Calculated properties

rhodium (space group Fm-3m, No. 225), freestanding (100) thin film (t = 1.71 nm), 9 atomic layers
functional: RPBE on rescaled r2SCAN geometries
remark: not checked against measurements
excess energy with respect to bulk at 0 K: 0.217 eV/atom
excess energy normalized by the nominal surface area at 0 K: 2.11 J/m²

tantalum (space group Im-3m, No. 229), freestanding (100) thin film (t = 2.98 nm), 18 atomic layers
functional: PBEsol on rescaled r2SCAN geometries
remark: not checked against measurements
excess energy with respect to bulk at 0 K: 0.206 eV/atom
excess energy normalized by the nominal surface area at 0 K: 2.75 J/m²

CoSi2 (space group Fm-3m), free-standing 3.01 nm thick (110) film, 16 atomic layers
functional: PBEsol on rescaled r2SCAN geometries
remark: not checked against measurements
excess energy with respect to bulk at 0 K: 0.103 eV/atom
excess energy normalized by the nominal surface area at 0 K: 1.98 J/m²

platinum (space group Fm-3m, No. 225), freestanding (100) thin film (t = 2.94 nm), 15 atomic layers
functional: r2SCAN on rescaled PBEsol geometries
remark: not checked against measurements
excess energy with respect to bulk at 0 K: 0.133 eV/atom
excess energy normalized by the nominal surface area at 0 K: 2.05 J/m²

osmium (space group P6_3/mmc, No. 194), isolated [0001] wire in vacuum, 1.24 nm in diameter,, 37 atoms per repeat
functional: RPBE on rescaled r2SCAN geometries
remark: not checked against measurements
excess energy with respect to bulk at 0 K: 1.042 eV/atom
excess energy normalized by the nominal surface area at 0 K: 3.62 J/m²

Al3Sc (space group Pm-3m), free-standing 0.94 nm thick (111) film, 4 atomic layers
functional: PBEsol on rescaled r2SCAN geometries
remark: not checked against measurements
excess energy with respect to bulk at 0 K: 0.319 eV/atom
excess energy normalized by the nominal surface area at 0 K: 1.42 J/m²

titanium trialuminide (space group I4/mmm, No. 139), freestanding (001) thin film (t = 1.07 nm), D022 structure, 5 atomic layers, both faces Al-terminated
functional: RPBE on rescaled r2SCAN geometries
remark: not checked against measurements
E − E_bulk per atom (0 K, μ of excess atoms set to that of metallic Al): 0.218 eV/atom
surface energy per nominal area at 0 K (excess atoms referenced to Al metal): 1.17 J/m²

silver (space group Fm-3m, No. 225), isolated [100] wire in vacuum, 0.57 nm in diameter,, 6 atoms per repeat
functional: PBEsol on rescaled r2SCAN geometries
remark: not checked against measurements
excess energy with respect to bulk at 0 K: 0.940 eV/atom
excess energy normalized by the nominal surface area at 0 K: 1.27 J/m²

Mo (space group Im-3m), free-standing 3.94 nm thick (100) film, 25 atomic layers
functional: PBEsol on rescaled r2SCAN geometries
remark: not checked against measurements
excess energy with respect to bulk at 0 K: 0.175 eV/atom
excess energy normalized by the nominal surface area at 0 K: 3.58 J/m²

RhAl (space group Pm-3m), free-standing 0.96 nm diameter [111] nanowire, 28 atoms per repeat, as Al14Rh14
functional: RPBE on rescaled r2SCAN geometries
remark: not checked against measurements
excess energy with respect to bulk at 0 K: 0.692 eV/atom
excess energy normalized by the nominal surface area at 0 K: 1.95 J/m²

iridium (space group Fm-3m, No. 225), freestanding (110) thin film (t = 0.95 nm), 7 atomic layers
functional: PBEsol on rescaled r2SCAN geometries
remark: not checked against measurements
excess energy with respect to bulk at 0 K: 0.621 eV/atom
excess energy normalized by the nominal surface area at 0 K: 3.35 J/m²

copper dialuminide (space group I4/mcm, No. 140), freestanding (101) thin film (t = 0.75 nm), 12 atomic layers, both faces Al-terminated and cut 0.34 Å above the next Cu layer
functional: PBEsol on rescaled r2SCAN geometries
remark: not checked against measurements
excess energy with respect to bulk at 0 K: 0.314 eV/atom
excess energy normalized by the nominal surface area at 0 K: 1.31 J/m²